{"formula": "Sn2Sr4PO7", "sg": "Cm", "case": "middle pair", "xc": "r2SCAN", "pair interaction energy (negative = attractive) [eV]": -4.090}
{"formula": "gallium aluminum indium antimonide Ga3Al19In2Sb24", "sg": "P3", "case": "far pair", "xc": "MS-B86bl", "remark": "doubtful: it includes the strain energy of another functional's geometry", "pair interaction energy (negative = attractive) [eV]": 0.008}
{"formula": "Y7AuO12", "sg": "P1", "case": "middle pair", "xc": "GAM", "remark": "doubtful: it includes the strain energy of another functional's geometry", "pair interaction energy (negative = attractive) [eV]": -1.161}
{"formula": "B24C5As", "sg": "Cm", "case": "far pair", "xc": "r2SCAN", "pair interaction energy (negative = attractive) [eV]": -0.475}
{"formula": "K6Pt3Ge2C16N18", "sg": "C2/m", "case": "middle pair", "xc": "r2SCAN", "pair interaction energy (negative = attractive) [eV]": -2.919}
{"formula": "Zr6Si2O15F", "sg": "Cm", "case": "far pair", "xc": "r2SCAN+D3(BJ)-ATM", "remark": "doubtful: the reference from which the result counts may be unsound", "pair interaction energy (negative = attractive) [eV]": -0.938}
{"formula": "Al9Ga6As2P10Sb3", "sg": "P1", "case": "far pair", "xc": "HSE06", "remark": "doubtful: the reference from which the result counts may be unsound", "pair interaction energy (negative = attractive) [eV]": 0.024}
{"formula": "W-Ir-Mn-Co compound W4Ir4MnCo7", "sg": "Cm", "case": "far pair", "xc": "HSE06", "remark": "doubtful: it includes the strain energy of another functional's geometry", "pair interaction energy (negative = attractive) [eV]": 0.022}
{"formula": "Zn10S2TeSe7", "sg": "P1", "case": "far pair", "xc": "PBEsol", "remark": "doubtful: the cell, or its vacuum, may be too small for this result", "pair interaction energy (negative = attractive) [eV]": -0.033}
{"formula": "Np2Na6O7N", "sg": "Cmmm", "case": "close pair", "xc": "r2SCAN", "remark": "doubtful: it includes the strain energy of another functional's geometry", "pair interaction energy (negative = attractive) [eV]": 0.215}
{"formula": "zinc cobalt aluminum silicide ZnCo5Al3Si6", "sg": "C2/m", "case": "middle pair", "xc": "SevenNet-l3i5 (machine-learned potential)", "pair interaction energy (negative = attractive) [eV]": -0.540}
{"formula": "Hf6Ta4Ga5Ge", "sg": "Amm2", "case": "far pair", "xc": "r2SCAN+D3(BJ)-ATM+SOC", "remark": "doubtful: it includes the strain energy of another functional's geometry", "pair interaction energy (negative = attractive) [eV]": 0.022}
{"formula": "Pd-W compound PdW15", "sg": "R-3m", "case": "close pair", "xc": "r2SCAN", "remark": "doubtful", "pair interaction energy (negative = attractive) [eV]": -0.626}
{"formula": "Ta2Fe7NiRh2", "sg": "P21", "case": "middle pair", "xc": "HSE12s", "remark": "doubtful: it includes the strain energy of another functional's geometry", "pair interaction energy (negative = attractive) [eV]": -0.093}
{"formula": "Al15Ga6Si2P19", "sg": "P1", "case": "far pair", "xc": "PBEsol", "remark": "doubtful: the reference from which the result counts may be unsound", "pair interaction energy (negative = attractive) [eV]": -0.235}
{"formula": "BGe5N8", "sg": "Cc", "case": "middle pair", "xc": "PET-OMat-S (machine-learned potential)", "remark": "doubtful: the cell, or its vacuum, may be too small for this result", "pair interaction energy (negative = attractive) [eV]": 0.045}